Calculated properties

At the LAK ΔSCF on r2SCAN geometries level, a Zn atom (with a share of the trapped electrons; neighbours O at 2.01, 2.15 and 2.22 Å; nearest metal Ga at 2.45 Å; 1.81 Å from the defect) at an O vacancy (charge 0; the missing O was bonded to 1 In, 1 Ga and 2 Zn; nearest metals Zn at 1.8 Å, Ga at 2.1 Å, In at 2.5 Å, Zn at 2.6 Å and Zn at 2.9 Å) in amorphous In-Ga-Zn-O (In:Ga:Zn = 1:1:2) (remark: not checked against measurements; a learned potential made the glass) shows a Zn 2p XPS binding energy shift vs. the mean over Zn atoms in the defect-free film of 0.30 eV.
According to r2SCAN ΔSCF, a Zn atom (with a share of the trapped electrons; neighbours O at 1.87, 2.19 and 2.22 Å; nearest metal In at 2.46 Å; 2.41 Å from the defect) at an O vacancy holding one H (charge -1; as H on metal; the missing O was bonded to 1 In, 1 Ga and 2 Zn; nearest metals In at 1.9 Å, Ga at 1.9 Å, Zn at 2.4 Å, Zn at 2.4 Å and Zn at 3.4 Å) in amorphous In-Ga-Zn-O (In:Ga:Zn = 2:1:3) (remark: not checked against measurements; a learned potential made the glass; it may ionize in a larger cell; metals trap two of the electrons, and in HSE06 such forms are almost never as stable as charge +1; without the cell's charged background, about 0.2 eV higher per unit of positive charge) has a Zn 2p XPS binding energy shift vs. the mean over Zn atoms in the defect-free film of 0.56 eV.
According to LAK ΔSCF on r2SCAN geometries, a Zn atom (neighbours O at 1.93, 2.00, 2.02, 2.07 and 2.48 Å; nearest metal Zn at 2.98 Å) in amorphous In-Ga-Zn-O (In:Ga:Zn = 4:2:3) (defect-free, melt-quenched sample 5) (remark: not checked against measurements; a learned potential made the glass) has a Zn 2p XPS binding energy shift vs. the mean over Zn atoms in the defect-free film of -0.08 eV.
According to LAK ΔSCF on r2SCAN geometries, a Zn atom (neighbours O at 1.91, 1.97, 2.00 and 2.07 Å; nearest metal Ga at 3.11 Å; 2.37 Å from the defect) at interstitial H (charge +1; as a hydroxyl; nearest metals Zn at 2.4 Å, Zn at 2.4 Å, In at 2.7 Å, In at 3.4 Å and Ga at 3.5 Å) in amorphous In-Ga-Zn-O (In:Ga:Zn = 2:2:1) (remark: not checked against measurements; a learned potential made the glass; without the cell's charged background, about 0.2 eV higher per unit of positive charge) has a Zn 2p XPS binding energy shift vs. the mean over Zn atoms in the defect-free film of 0.29 eV.
According to HSE06 ΔSCF on r2SCAN geometries, the metal atom (of those within 4 Å) whose 1s level changes most at an O vacancy (charge +2) in amorphous InGaZnO4 with a low mass density of 5.24 g cm⁻³ (remark: not checked against measurements; a learned potential made the glass; without the cell's charged background, about 0.2 eV higher per unit of positive charge; some sites aren't minima in HSE06; most sites include a lasting rearrangement of the glass) has an average Zn 2p binding energy shift for 20 sites occupied by Zn, with respect to the Zn average in the defect-free film of 0.62 eV, a lowest Zn 2p binding energy shift among 20 Zn sites with respect to the Zn average in the defect-free film of -0.80 eV, a Zn 2p core-level shift (CLS) from the mean Zn 2p BE of the defect-free film, maximum across the 20 sites that are Zn of 1.35 eV, a Zn 2p BE shift vs. the defect-free film's Zn mean (average of the 11 sites with 3 O as bonded neighbors) of 0.84 eV and a Zn 2p BE shift vs. the defect-free film's Zn mean (average of the 9 sites with 4 O as bonded neighbors) of 0.35 eV.
At the HSE06 ΔSCF on r2SCAN geometries level, a Zn atom (neighbours O at 1.93, 1.94 and 2.02 Å; H at 1.65 Å; nearest metal Zn at 2.99 Å; 1.65 Å from the defect) at an O vacancy holding one H (charge -1; as H on metal; the missing O was bonded to 1 Ga and 2 Zn; nearest metals Zn at 2.0 Å, Zn at 2.0 Å, Ga at 2.1 Å, In at 2.6 Å and Ga at 3.3 Å) in amorphous In-Ga-Zn-O (In:Ga:Zn = 5:1:3) (remark: not checked against measurements; a learned potential made the glass; metals trap two of the electrons, and in HSE06 such forms are almost never as stable as charge +1; without the cell's charged background, about 0.2 eV higher per unit of positive charge) shows a Zn 2p XPS binding energy shift vs. the mean over Zn atoms in the defect-free film of 0.18 eV.
According to r2SCAN ΔSCF, a Zn atom (neighbours O at 1.91, 1.94, 2.05 and 2.07 Å; nearest metal Zn at 2.86 Å; 2.52 Å from the defect) at interstitial H (charge +1; as a hydroxyl; nearest metals Zn at 2.5 Å, Zn at 2.5 Å, Zn at 2.5 Å, Zn at 2.6 Å and Zn at 2.7 Å) in amorphous In-Zn-O with In:Zn = 1:3 (remark: not checked against measurements; a learned potential made the glass; without the cell's charged background, about 0.2 eV higher per unit of positive charge) has a Zn 2p XPS binding energy shift vs. the mean over Zn atoms in the defect-free film of -0.13 eV.
According to HSE06 ΔSCF on r2SCAN geometries, a Zn atom (neighbours O at 1.90, 1.93, 1.98 and 2.00 Å; nearest metal In at 2.74 Å; 3.99 Å from the defect) at interstitial H (charge +1; as a hydroxyl; nearest metals In at 2.6 Å, In at 2.6 Å, In at 2.7 Å, Ga at 2.8 Å and Ga at 2.9 Å) in amorphous In-Ga-Zn-O (In:Ga:Zn = 3:1:2) (remark: not checked against measurements; a learned potential made the glass; without the cell's charged background, about 0.2 eV higher per unit of positive charge) has a Zn 2p XPS binding energy shift vs. the mean over Zn atoms in the defect-free film of -0.52 eV.